Formula; Space group; Method; Magnetic moment [μB/atom]
CaRhIn5; P4/mmm; DFT-r2SCAN; 0.00